Relaxed structures from a DFT study of Sb on Al's site at the Sb core of the 90° Shockley partial in AlSb (F-43m)

They can include metastable forms and reference structures, such as a clean host or a free molecule. Learned potentials proposed many of the starting structures, and made any amorphous part.

The defect in the dipole's cell (Al287Sb289, charge -3, net moment 1 μB), relaxed in r2SCAN:
576
Lattice="21.3824 -21.4636 0.0156 23.9224 21.4636 -0.0279 0 0 17.4789" pbc="T T T"
Al 24.742 -17.435 0.011
Al 22.081 -10.29 0.005
Sb 22.123 -7.612 0.01
Sb 29.608 -7.616 0
Al 32.119 -6.758 0.01
Al 9.375 -6.68 0.009
Al 24.649 -6.701 0.01
Sb 32.164 -4.105 0.015
Sb 9.285 -3.998 0.014
Sb 17.225 -4.031 -0.002
Sb 24.775 -4.026 0.018
Sb 39.44 -4.001 0.036
Al 34.671 -3.278 0.022
Al 4.186 -3.123 0.005
Al 19.794 -3.14 0.01
Al 27.305 -3.112 0.017
Sb 34.985 -0.655 0.04
Sb 20.165 -0.479 0.01
Sb 27.599 -0.443 0.028
Al 22.699 0.446 0.017
Al 1.269 0.454 0.019
Al 30.137 0.459 0.027
Sb 23.015 3.116 0.009
Sb 30.603 3.117 0.013
Sb 15.629 3.261 -0.007
Al 33.213 3.948 0.004
Al 25.556 4.024 0.017
Al 18.123 4.075 0.005
Sb 18.2 6.729 0
Sb 25.681 6.704 0.004
Sb 33.285 6.652 -0.003
Al 20.699 7.618 -0.003
Al 28.219 7.595 0.009
Sb 20.724 10.286 -0.006
Sb 28.261 10.279 -0.004
Al 15.737 11.105 -0.011
Al 23.23 11.185 -0.011
Al 30.795 11.17 -0.003
Sb 15.723 13.749 -0.01
Sb 23.194 13.858 -0.019
Sb 30.773 13.858 -0.015
Al 18.169 14.774 0.001
Al 25.702 14.757 -0.019
Al 20.567 18.28 -0.026
Sb 3.816 -0.453 0.089
Sb 39.127 0.256 0.088
Al 8.675 0.433 0.058
Al 15.091 0.672 0.324
Al 12.73 0.665 1.406
Sb 13.324 -3.906 2.016
Al 13.261 -6.615 2.11
Sb 11.932 3.174 2.057
Al 7.065 4.083 2.138
Al 14.378 4.154 2.148
Al 9.472 7.648 2.119
Sb 18.476 -18.333 2.188
Al 20.989 -17.429 2.191
Sb 20.865 -14.755 2.187
Sb 28.363 -14.718 2.168
Al 15.733 -13.925 2.186
Al 23.379 -13.857 2.188
Sb 15.741 -11.214 2.178
Sb 23.343 -11.182 2.188
Sb 30.823 -11.167 2.166
Al 10.693 -10.262 2.194
Al 18.28 -10.299 2.192
Al 25.852 -10.266 2.191
Al 33.338 -10.33 2.182
Sb 33.322 -7.688 2.191
Sb 18.329 -7.607 2.201
Sb 25.887 -7.597 2.193
Sb 10.71 -7.541 2.188
Al 35.844 -6.902 2.191
Al 20.875 -6.713 2.199
Al 28.402 -6.697 2.188
Sb 35.806 -4.289 2.194
Sb 5.504 -3.996 2.198
Sb 21.011 -4.033 2.211
Sb 28.507 -4.027 2.198
Al 15.968 -3.08 2.161
Al 23.56 -3.119 2.209
Al 31.029 -3.14 2.202
Al 8.03 -3.044 2.237
Sb 31.281 -0.469 2.225
Sb 23.879 -0.45 2.231
Al 19.037 0.43 2.225
Al 33.824 0.353 2.177
Al 5.128 0.463 2.249
Al 26.439 0.46 2.242
Al 42.874 0.479 2.185
Sb 34.489 2.993 2.181
Sb 4.607 3.117 2.179
Sb 19.289 3.104 2.189
Sb 26.804 3.128 2.206
Al 37.138 3.8 2.187
Al 21.797 4.021 2.197
Al 29.384 4 2.227
Sb 37.125 6.55 2.156
Sb 21.92 6.698 2.183
Sb 29.484 6.692 2.197
Sb 14.446 6.796 2.179
Al 16.963 7.605 2.183
Al 24.437 7.608 2.187
Al 32.045 7.554 2.205
Sb 16.976 10.256 2.185
Sb 24.482 10.287 2.177
Sb 32.082 10.266 2.182
Al 19.466 11.174 2.173
Al 27.002 11.192 2.178
Sb 19.428 13.843 2.168
Sb 26.983 13.875 2.17
Al 21.926 14.733 2.17
Al 29.508 14.783 2.172
Sb 21.825 17.401 2.165
Al 24.307 18.322 2.158
Sb 24 20.999 2.173
Al 38.179 -3.159 2.265
Sb 16.542 -0.458 2.256
Sb 7.727 -0.368 2.409
Sb 37.437 -0.574 2.475
Sb 12.769 -0.413 3.932
Sb 35.025 -0.755 4.249
Sb 14.504 -7.541 4.332
Al 12.167 -3.011 4.26
Sb 41.631 -0.475 4.313
Al 39.085 0.408 4.319
Sb 15.542 3.108 4.312
Al 41.087 4.022 4.342
Al 10.733 4.128 4.266
Sb 10.718 6.783 4.291
Al 35.864 7.52 4.349
Sb 25.581 17.42 4.346
Al 20.556 18.313 4.34
Sb 22.255 -18.335 4.378
Al 24.754 -17.428 4.38
Sb 17.066 -14.763 4.367
Sb 24.632 -14.755 4.373
Al 19.592 -13.865 4.373
Al 27.13 -13.847 4.368
Sb 11.957 -11.219 4.37
Sb 19.566 -11.185 4.372
Sb 27.088 -11.178 4.371
Al 14.479 -10.256 4.354
Al 22.092 -10.287 4.374
Al 29.592 -10.284 4.358
Sb 22.138 -7.61 4.376
Sb 29.601 -7.628 4.372
Al 32.112 -6.772 4.376
Al 17.067 -6.674 4.383
Al 24.661 -6.693 4.379
Al 9.456 -6.557 4.378
Sb 32.119 -4.127 4.404
Sb 39.484 -4.1 4.385
Sb 17.164 -3.984 4.397
Sb 24.799 -4.021 4.385
Sb 9.488 -3.822 4.387
Al 34.631 -3.36 4.371
Al 4.16 -3.132 4.373
Al 19.755 -3.121 4.391
Al 27.33 -3.105 4.397
Sb 3.812 -0.459 4.376
Sb 27.687 -0.447 4.413
Al 15.267 0.42 4.413
Al 1.29 0.464 4.368
Al 22.669 0.451 4.43
Sb 23.022 3.12 4.383
Sb 30.655 3.069 4.406
Sb 38.577 3.068 4.353
Sb 8.239 3.259 4.357
Al 33.282 3.873 4.412
Al 18.048 3.996 4.362
Al 25.562 4.033 4.386
Sb 33.317 6.6 4.389
Sb 18.167 6.668 4.362
Sb 25.691 6.717 4.371
Al 20.67 7.583 4.363
Al 28.229 7.619 4.371
Al 13.213 7.655 4.361
Sb 13.207 10.3 4.364
Sb 20.708 10.257 4.353
Sb 28.285 10.31 4.36
Al 15.73 11.12 4.372
Al 23.214 11.166 4.361
Al 30.825 11.219 4.357
Sb 15.712 13.762 4.377
Sb 23.185 13.84 4.354
Sb 30.84 13.927 4.35
Al 18.186 14.705 4.366
Al 25.69 14.746 4.352
Sb 20.12 -0.458 4.473
Al 30.28 0.383 4.538
Al 8.835 0.671 4.695
Al 11.192 0.657 5.78
Sb 11.909 3.174 6.432
Sb 15.761 -11.177 6.537
Sb 30.835 -11.165 6.539
Al 13.256 -6.615 6.538
Sb 5.478 -4.029 6.549
Sb 13.312 -3.905 6.534
Sb 38.043 -0.481 6.548
Al 42.845 0.458 6.502
Al 37.247 3.946 6.547
Al 14.401 4.045 6.51
Sb 37.174 6.65 6.538
Sb 14.431 6.712 6.529
Al 9.481 7.641 6.492
Al 16.942 7.569 6.544
Al 32.043 7.569 6.548
Sb 16.971 10.225 6.546
Sb 24.475 10.277 6.545
Sb 32.081 10.276 6.539
Al 19.468 11.136 6.543
Al 26.995 11.18 6.542
Sb 19.445 13.798 6.534
Sb 26.97 13.859 6.535
Al 21.927 14.74 6.537
Al 29.493 14.759 6.528
Sb 21.825 17.414 6.526
Al 24.31 18.334 6.531
Sb 24.015 21.014 6.531
Sb 18.463 -18.34 6.557
Al 20.978 -17.437 6.564
Sb 20.863 -14.757 6.562
Sb 28.363 -14.708 6.57
Al 15.774 -13.873 6.551
Al 23.378 -13.859 6.561
Sb 23.343 -11.182 6.561
Al 10.693 -10.262 6.554
Al 18.299 -10.285 6.554
Al 25.853 -10.265 6.553
Al 33.343 -10.296 6.561
Sb 18.346 -7.603 6.552
Sb 25.892 -7.594 6.563
Sb 33.339 -7.649 6.567
Sb 10.708 -7.544 6.558
Al 35.856 -6.828 6.576
Al 20.889 -6.712 6.56
Al 28.409 -6.691 6.561
Sb 35.832 -4.188 6.583
Sb 21.025 -4.038 6.559
Sb 28.528 -4.027 6.577
Al 38.254 -3.162 6.554
Al 7.991 -3.07 6.553
Al 23.572 -3.121 6.567
Al 31.028 -3.056 6.583
Al 15.922 -3.047 6.604
Sb 23.925 -0.457 6.582
Sb 31.72 -0.499 6.596
Al 18.81 0.44 6.638
Al 35.451 0.359 6.641
Al 4.912 0.453 6.606
Al 26.462 0.46 6.58
Sb 34.709 2.987 6.576
Sb 4.6 3.129 6.557
Sb 19.255 3.098 6.556
Sb 26.812 3.132 6.565
Al 21.776 4.01 6.557
Al 29.388 4.015 6.563
Al 7.067 4.094 6.568
Sb 21.909 6.691 6.55
Sb 29.484 6.705 6.553
Al 24.428 7.599 6.551
Sb 7.397 -0.447 6.653
Sb 16.201 -0.374 6.777
Sb 11.165 -0.436 8.289
Al 11.8 -3.038 8.621
Al 30.282 0.385 8.641
Al 10.747 4.113 8.631
Sb 17.063 -14.759 8.742
Sb 24.632 -14.755 8.748
Al 19.589 -13.859 8.747
Al 27.119 -13.809 8.742
Sb 11.951 -11.202 8.745
Sb 19.561 -11.177 8.746
Sb 27.091 -11.147 8.741
Al 14.488 -10.283 8.727
Al 22.089 -10.282 8.746
Al 29.603 -10.265 8.725
Sb 14.536 -7.586 8.702
Sb 29.626 -7.604 8.742
Al 9.376 -6.681 8.747
Al 17.091 -6.704 8.74
Al 24.658 -6.695 8.749
Sb 39.5 -4.135 8.705
Sb 17.224 -4.026 8.737
Al 4.187 -3.12 8.749
Al 19.792 -3.137 8.747
Al 27.319 -3.103 8.748
Sb 20.159 -0.476 8.745
Sb 41.704 -0.475 8.71
Al 39.19 0.429 8.699
Al 22.689 0.451 8.744
Sb 8.306 3.124 8.72
Sb 23.011 3.121 8.743
Sb 30.651 3.074 8.727
Sb 38.576 3.071 8.74
Sb 15.626 3.259 8.731
Al 33.275 3.882 8.725
Al 25.553 4.027 8.739
Al 41.089 4.02 8.725
Al 18.12 4.075 8.742
Sb 33.312 6.609 8.715
Sb 18.198 6.728 8.735
Sb 25.678 6.707 8.736
Sb 10.71 6.766 8.675
Al 35.853 7.542 8.717
Al 13.215 7.621 8.712
Al 20.698 7.614 8.738
Al 28.216 7.6 8.733
Sb 13.207 10.273 8.72
Sb 20.725 10.279 8.735
Sb 28.259 10.283 8.728
Al 15.728 11.102 8.728
Al 23.228 11.184 8.729
Al 30.795 11.173 8.723
Sb 15.714 13.745 8.733
Sb 23.195 13.857 8.723
Sb 30.773 13.859 8.718
Al 18.194 14.674 8.714
Al 25.702 14.759 8.723
Sb 25.598 17.434 8.717
Al 20.563 18.307 8.712
Sb 22.244 -18.341 8.754
Al 24.741 -17.433 8.755
Sb 22.131 -7.604 8.751
Al 32.139 -6.736 8.757
Sb 32.184 -4.078 8.756
Sb 9.286 -3.999 8.753
Sb 24.787 -4.021 8.757
Al 34.714 -3.309 8.82
Sb 3.815 -0.452 8.84
Sb 27.686 -0.444 8.752
Al 8.679 0.434 8.797
Al 1.267 0.453 8.783
Sb 35.203 -0.687 9.122
Al 15.088 0.671 9.063
Al 12.729 0.663 10.147
Sb 37.84 -0.673 10.679
Sb 13.324 -3.905 10.757
Sb 11.932 3.172 10.797
Sb 18.469 -18.341 10.934
Al 20.98 -17.431 10.937
Sb 20.863 -14.755 10.931
Sb 28.366 -14.715 10.908
Al 15.731 -13.912 10.923
Al 23.377 -13.856 10.93
Sb 15.742 -11.204 10.921
Sb 23.345 -11.18 10.929
Sb 30.826 -11.163 10.907
Al 10.692 -10.257 10.935
Al 18.281 -10.294 10.932
Al 25.855 -10.263 10.931
Al 33.342 -10.328 10.923
Sb 33.331 -7.684 10.936
Sb 18.33 -7.603 10.941
Sb 25.894 -7.593 10.933
Sb 10.71 -7.538 10.93
Al 20.875 -6.711 10.936
Al 28.411 -6.69 10.927
Al 13.261 -6.613 10.853
Sb 5.507 -3.999 10.938
Sb 21.01 -4.031 10.948
Sb 28.523 -4.019 10.932
Al 38.263 -3.3 10.894
Al 15.968 -3.079 10.902
Al 23.558 -3.116 10.939
Sb 31.349 -0.459 10.937
Sb 23.876 -0.447 10.948
Al 26.436 0.463 10.92
Al 42.813 0.454 10.921
Sb 4.613 3.117 10.918
Sb 19.288 3.106 10.927
Sb 26.801 3.131 10.921
Al 37.14 3.856 10.905
Al 21.795 4.025 10.934
Al 29.38 4.004 10.903
Al 7.069 4.086 10.878
Al 14.378 4.151 10.888
Sb 37.118 6.587 10.901
Sb 21.918 6.702 10.927
Sb 29.483 6.696 10.912
Sb 14.446 6.793 10.917
Al 16.964 7.599 10.921
Al 24.436 7.608 10.922
Al 32.043 7.562 10.9
Al 9.474 7.65 10.86
Sb 16.977 10.249 10.919
Sb 24.481 10.287 10.916
Sb 32.082 10.271 10.903
Al 19.471 11.159 10.92
Al 27.002 11.191 10.914
Sb 19.435 13.822 10.917
Sb 26.984 13.873 10.91
Al 21.924 14.736 10.908
Al 29.509 14.781 10.909
Sb 21.818 17.406 10.9
Al 24.301 18.325 10.9
Sb 23.961 20.998 10.921
Al 35.855 -6.905 10.952
Sb 35.833 -4.288 10.996
Al 31.048 -3.128 10.951
Al 8.032 -3.046 10.977
Sb 16.541 -0.458 10.996
Al 19.035 0.432 10.962
Al 5.141 0.464 10.988
Sb 34.494 3.031 10.962
Sb 7.737 -0.369 11.149
Al 33.889 0.392 11.137
Sb 12.772 -0.412 12.675
Al 12.168 -3.011 13.001
Sb 41.493 -0.481 13.031
Al 38.851 0.334 13.021
Al 10.734 4.126 13.006
Sb 10.718 6.78 13.03
Sb 22.264 -18.336 13.112
Al 24.76 -17.426 13.118
Sb 17.038 -14.792 13.105
Sb 24.635 -14.753 13.113
Al 19.57 -13.883 13.112
Al 27.133 -13.843 13.108
Sb 11.953 -11.217 13.117
Sb 19.554 -11.2 13.111
Sb 27.091 -11.174 13.111
Al 14.475 -10.258 13.098
Al 22.082 -10.295 13.112
Al 29.596 -10.277 13.098
Sb 22.131 -7.617 13.114
Sb 29.609 -7.618 13.113
Sb 14.503 -7.543 13.075
Al 32.122 -6.764 13.12
Al 17.065 -6.676 13.124
Al 24.654 -6.697 13.114
Al 9.456 -6.558 13.12
Sb 32.167 -4.112 13.133
Sb 39.478 -4.101 13.125
Sb 17.163 -3.985 13.137
Sb 24.789 -4.024 13.117
Sb 9.49 -3.823 13.128
Al 4.16 -3.137 13.111
Al 19.754 -3.121 13.129
Al 27.319 -3.109 13.116
Sb 3.818 -0.463 13.106
Sb 27.621 -0.441 13.118
Al 1.3 0.462 13.085
Al 30.163 0.459 13.122
Sb 38.513 3.017 13.065
Sb 15.545 3.109 13.053
Sb 23.023 3.119 13.117
Sb 30.603 3.121 13.116
Sb 8.241 3.258 13.096
Al 18.051 3.995 13.103
Al 25.562 4.033 13.109
Al 33.208 3.969 13.131
Al 41.04 3.986 13.071
Sb 18.17 6.667 13.102
Sb 25.692 6.716 13.105
Sb 33.284 6.666 13.109
Al 35.849 7.523 13.095
Al 13.214 7.65 13.099
Al 20.67 7.589 13.112
Al 28.231 7.615 13.098
Sb 13.208 10.293 13.103
Sb 20.705 10.265 13.111
Sb 28.286 10.307 13.095
Al 15.734 11.1 13.11
Al 23.215 11.164 13.101
Al 30.825 11.216 13.088
Sb 15.72 13.736 13.122
Sb 23.183 13.838 13.092
Sb 30.841 13.924 13.086
Al 18.183 14.704 13.103
Al 25.689 14.743 13.092
Sb 25.578 17.417 13.084
Al 20.544 18.322 13.071
Al 34.661 -3.253 13.152
Sb 35.123 -0.66 13.203
Sb 20.121 -0.458 13.207
Al 15.27 0.42 13.155
Al 22.67 0.451 13.154
Al 8.84 0.671 13.434
Al 11.195 0.658 14.522
Al 42.843 0.467 15.135
Sb 37.633 -0.522 15.235
Sb 11.911 3.174 15.173
Al 37.093 3.789 15.239
Al 9.48 7.635 15.231
Sb 24.016 21.014 15.239
Sb 18.464 -18.343 15.268
Al 20.982 -17.439 15.292
Sb 20.859 -14.762 15.296
Sb 28.362 -14.712 15.308
Al 15.722 -13.933 15.286
Al 23.374 -13.862 15.299
Sb 15.737 -11.222 15.277
Sb 23.338 -11.185 15.299
Sb 30.83 -11.172 15.278
Al 10.692 -10.261 15.299
Al 18.278 -10.311 15.293
Al 25.848 -10.268 15.291
Al 33.339 -10.31 15.3
Sb 33.332 -7.668 15.307
Sb 18.335 -7.623 15.29
Sb 25.882 -7.597 15.3
Sb 10.708 -7.543 15.301
Al 35.848 -6.858 15.31
Al 20.878 -6.724 15.298
Al 28.398 -6.696 15.297
Al 13.256 -6.615 15.28
Sb 35.829 -4.235 15.317
Sb 5.479 -4.035 15.286
Sb 21.018 -4.047 15.297
Sb 28.501 -4.026 15.308
Sb 13.314 -3.905 15.275
Al 7.991 -3.072 15.292
Al 23.564 -3.128 15.303
Al 31.02 -3.136 15.312
Al 38.226 -3.143 15.286
Al 15.924 -3.047 15.345
Sb 23.907 -0.462 15.315
Sb 31.314 -0.471 15.323
Al 33.893 0.297 15.312
Al 4.915 0.451 15.336
Al 26.432 0.47 15.308
Sb 34.458 2.978 15.301
Sb 4.603 3.127 15.294
Sb 19.26 3.098 15.297
Sb 26.791 3.137 15.303
Al 14.404 4.046 15.25
Al 21.784 4.007 15.298
Al 29.355 4.029 15.303
Al 7.069 4.092 15.307
Sb 37.114 6.542 15.278
Sb 14.433 6.714 15.269
Sb 21.914 6.688 15.293
Sb 29.473 6.715 15.293
Al 16.947 7.567 15.286
Al 24.434 7.594 15.292
Al 32.026 7.594 15.293
Sb 16.976 10.221 15.289
Sb 24.477 10.274 15.285
Sb 32.074 10.293 15.282
Al 19.459 11.169 15.296
Al 26.999 11.173 15.282
Sb 19.423 13.843 15.303
Sb 26.972 13.853 15.274
Al 21.922 14.738 15.272
Al 29.495 14.753 15.268
Sb 21.816 17.411 15.254
Al 24.303 18.332 15.265
Sb 7.399 -0.448 15.389
Al 18.819 0.44 15.379
Sb 16.208 -0.374 15.518
Sb 11.162 -0.435 17.031
Sb 14.535 -7.595 17.44
Al 11.8 -3.038 17.361
Sb 41.887 -0.493 17.401
Sb 38.56 3.088 17.439
Al 41.108 3.997 17.442
Al 10.748 4.114 17.37
Sb 10.712 6.768 17.414
Sb 25.597 17.433 17.45
Sb 22.244 -18.342 17.484
Sb 17.048 -14.783 17.474
Sb 24.63 -14.758 17.484
Al 19.579 -13.873 17.482
Al 27.117 -13.814 17.479
Sb 11.95 -11.221 17.484
Sb 19.552 -11.19 17.483
Sb 27.083 -11.153 17.479
Al 14.483 -10.295 17.464
Al 29.594 -10.275 17.462
Al 17.089 -6.71 17.478
Sb 8.306 3.124 17.46
Al 35.846 7.516 17.46
Al 13.218 7.625 17.451
Sb 13.213 10.277 17.46
